Simulation summary

AgF6PSe3 (C2/m) by r2SCAN+rVV10 -> average electron effective mass 2.10 m₀
I6MnNa2Sn (R3) by r2SCAN+U+rVV10 -> average electron effective mass 1.50 m₀
ordered In0.5Ga1.5O3 (Cm) by r2SCAN -> average electron effective mass 0.26 m₀
Cl6Fr2V (I4/mmm) by r2SCAN+U+rVV10 -> average electron effective mass 3.30 m₀
Cl8In2SnU (P-1) by r2SCAN+rVV10 -> average electron effective mass 32.00 m₀
Cl4F2K2Pb (C2/m) by r2SCAN+rVV10 -> average electron effective mass 0.73 m₀
WO3 (P212121) by r2SCAN -> average electron effective mass 0.71 m₀ [expt.: WO3 (P21/c): electron mass 0.9 m_e (298 K, approximate value)]
AuSe2SrTeY (Cmcm) by r2SCAN+rVV10 -> average electron effective mass 0.81 m₀
Ba2Po2S2Si (P2_1/m) by r2SCAN+rVV10 -> average electron effective mass 0.40 m₀
CdIInO6 (P-31c) by r2SCAN -> average electron effective mass 0.29 m₀
Cs3F7Zr (Cm) by r2SCAN -> average electron effective mass 0.56 m₀
Ca3BiO3Cl3 (Pnma) by r2SCAN -> average electron effective mass 7.80 m₀